At the BLYP level, the (110) surface of Sn [Fm-3m] (5.1 Å film) shows an E_vac − E_F of 3.88 eV. Experimentally, Sn (I41/amd) has a work function of 4.38 eV (clean surface in vacuum).

At the LDA level, an ultrathin sheet of GaTeCl [Pnnm, orthorhombic] (1 layer thick) shows an electron affinity χ of 4.28 eV.

At the PBE level, vanadium incorporated on the Zr sublattice (site 1 of 2) in HfNbZr2Ti2N6 [Pm, monoclinic] (1 of 4 replaced) (remark: doubtful: it includes the strain energy of another functional's geometry) shows an energy of substitution of 1.60 eV.

According to PBE, As(S) in Cd2SSe [R-3m, rhombohedral] (12.5% As substitution) (remark: doubtful: the cells may differ in a second way, such as a distortion that only some of them made, so their differences needn't come from the stated change) has an a of 3.981 angstrom, a unit-cell parameter c of 39.56 angstrom, an average distance from the impurity site to the 6 nearest atoms of 2.799 angstrom and a ΔV_atom/V_atom of 1.783 %.

According to LDA, TiSnSSe3 [Cm, monoclinic] (remark: without LO-TO splitting) has a maximum zone-center phonon frequency (no LO-TO splitting) of 325 cm-1.

According to PBE, NbMoCN(11-20) surface [P3m1, trigonal] (thickness t = 8.8 Å) has an E_vac − E_F of 3.80 eV.

At the LDA level, orthorhombic CaZrO3(100) surface (thickness t = 8.7 Å) (remark: doubtful: it includes the strain energy of another functional's geometry) shows a surface energy γ of 1.57 J/m2.

According to r2SCAN+rVV10, Ta2WNbMo2C3N3 [Cm, monoclinic] has an electronic DOS in a window of about ±0.4 eV centered on the Fermi energy of 0.245 states/eV per atom.